Simulation summary

Within optB88-vdW on rev-vdW-DF2 geometries, an ordered monolayer of the amine C6H7N (R-NH2 → RNH2*, R = phenyl) on bare Ta(110) (remark: this kind of calculation missed its lab check; at one density or more, not every molecule is bonded to the surface; at one density or more, a ring has leant over, and binds through its carbons) is found to have a surface density that minimises the energy per adsorbed molecule (3.72, 4.35 and 5.21 compared) of 4.35 molecules/nm². Within HSE06 on r2SCAN geometries, an O atom (bonded to 2 In and 1 Ga at 1.85 to 2.20 Å) in amorphous oxide with a metal composition of In:Ga:Zn = 3:2:1 (quenched, defect-free, sample ID 7) (remark: such values missed their lab check; a learned potential made the glass) is found to have a ¹⁷O C_Q of -3.96 MHz. Within harmonic transition-state theory on rev-vdW-DF2, F loss from MoF₅* to form MoF₄* and F* on the Si-terminated (112) facet of tetragonal-phase MoSi₂ already carrying 16.9 Si adatoms per nm² (cell cross-section 1.24 nm^2) (remark: this method missed its lab check on clean surfaces' barriers; the surface itself rearranges; the layer rearranges into a lower form than its reference; an adsorbed state may be short-lived; a ligand has nearly left the adsorbed molecule; the layer has a lower arrangement that the search missed; counts from the reactant's rearranged layer; no saddle, as the path falls straight to the products; may be too fast, as any rise to the separated fragments isn't counted) is found to have a lg(k_fwd/s⁻¹) at 200 °C of 12.2, a lg(k_fwd/s⁻¹) at 300 °C of 12.2 and a lg(k_fwd/s⁻¹) at 400 °C of 12.2. Within DFT-PBEsol, the band of the scissor of SiH2 bonded to N and O (one mode per cell) at the reacting site after the step O-SiMe3* + SiH2(NEt2)2 → O-SiH2(NEt2)* + SiMe3(NEt2) (earlier: SiMe3(NMe2) binds at O-H and loses NMe2 as HNMe2) on α-cristobalite SiO₂(101) surface with 4.9 single silanol groups per nm² (supercell cross-section 1.6 nm²) (remark: not checked against measurements; the product may have lower forms) is found to have an I_IR per cell (E ⊥ surface) of 25 km/mol. V_O + F near the interface of m-HfO₂(001) on amorphous SiO₂ (0.6 Å into the a-SiO₂ from interface 1) was studied in DFT-r2SCAN (remark: one site in one model; not checked against measurements), where its passivation reaction energy (negative if exothermic) exchanging atoms with F2 molecules (Fermi level at mid-gap of monoclinic HfO2) equals -4.33 eV and its passivation reaction energy (negative if exothermic) from HF, releasing 1/2 H2 (Fermi level at mid-gap of monoclinic HfO2) equals -1.51 eV. a polar o-phase (Pca21) ZrO₂ (011) film with 8 layers of metal ions and vacuum on both sides (polar axis along c, N-for-O substitution on the positive face and H⁺ adsorption on the negative face, 1 of each per 38 Å² cell) was studied in one-shot HSE06 on r2SCAN+rVV10 orbitals and geometries (remark: not checked against measurements; the bare film is only metastable), where its reaction energy ΔE_r of the bare film with NH₃, releasing H₂O, per pair of charges placed on the faces (negative if exothermic) equals 0.517 eV. An O atom (bonded to 3 In and 1 Ga; 3.64 Å from the defect) at interstitial H (charge -1; as a hydroxyl; nearest metals In at 2.8 Å, In at 2.9 Å, Ga at 2.9 Å, In at 3.0 Å and In at 3.1 Å) in amorphous indium-gallium oxide (2:1 In:Ga) was studied in DFT-r2SCAN (remark: such values missed their lab check; a learned potential made the glass; metals trap two of the electrons, and in HSE06 such forms are almost never as stable as charge +1; includes a lasting rearrangement of the glass), where its ¹⁷O C_Q equals -0.96 MHz and its η (EFG) equals 0.66. an additional C atom in a-Ti₄₂C₁₇N₄₁ (average over simulation cells, zero-point energy not included) was studied in DFT-r2SCAN (remark: not checked against measurements; the glass itself settled at a site, which makes this unsure; a most stable site has a host atom moved to another place, and a lower one may have been missed; an unconverged hop may be higher; the glass itself settled at a saddle, which makes this unsure; one hop may have a higher saddle; exchange with the host's own atoms wasn't searched, and may be easier; for H in metallic glasses such barriers are mostly above the measured ones; a learned potential made the glass), where its E_a for diffusion equals 3.16 eV.